Computed values

Formula; Space group; Case; Functional; Remark; E_f [eV per atom]
Cu₂PF; R-3m, rhombohedral; -; PBEsol; -; -0.49
W₄AlS₈; F-43m, cubic; -; PET-OMat-S (machine-learned potential); -; -0.74
FeCo₂; P-3m1, trigonal; -; PBEsol; -; 0.05
SnPb₂SeTe₂; P-3m1, trigonal; -; TPSS; doubtful: it includes the strain energy of another functional's geometry; -0.43
Ti₂Si₃C₃Sn₂; R3m, rhombohedral; -; PBEsol; -; 0.29
K₂PtC₂; P-3m1, trigonal; -; LDA; doubtful: it includes the strain energy of another functional's geometry; -0.03
MgCdSn₂O₄; P3m1, trigonal; -; PBE; -; -1.35
Cu₂PtNiAl₄; P4/mmm, tetragonal; -; revPBE; doubtful: it includes the strain energy of another functional's geometry; -0.48
AsSbSe₂Te; R3m, rhombohedral; -; MS2; doubtful: it includes the strain energy of another functional's geometry; -0.08
Pd₄InBi; P-6m2, hexagonal; -; SCAN; doubtful: it includes the strain energy of another functional's geometry; -0.32
ZnHfF₆; Fm-3m, cubic; -; PBE; -; -3.26
BaPbFeBiO₆; F-43m, cubic; magnetic ordering: ferromagnetic; PBEsol; -; -1.49
GeSnO2; Pma2; -; rev-vdW-DF2; -; -1.33
Gd6Ir6As17; I-43m; -; PBE+U; -; -0.59
Hg₂SeTe; P3m1, trigonal; -; PET-OMat-S (machine-learned potential); -; -0.16
Al3PAs2; P3m1; -; PBE; -; -0.53
Co2FeTl; Fm-3m; -; PBEsol; -; 0.31
AgAuTe; Cmcm, orthorhombic; -; PW91; doubtful: it includes the strain energy of another functional's geometry; 0.04
Ag₂Au₇Sn₂Bi; P3m1, trigonal; -; r2SCAN; doubtful: it includes the strain energy of another functional's geometry; 0.02
MoZrS₄; P-6m2, hexagonal; -; PBE; doubtful: it includes the strain energy of another functional's geometry; -1.09
HfTa5C6; P-3m1; -; PBEsol; -; -0.75
InB₄N₅; R3m, rhombohedral; -; optB88-vdW; -; -0.64
Fe₃CoPtNi; P4mm, tetragonal; -; r2SCAN; doubtful: it includes the strain energy of another functional's geometry; -0.11
NaBBr₄; Cmcm, orthorhombic; -; PBEsol+D3(BJ); doubtful: it includes the strain energy of another functional's geometry; -1.08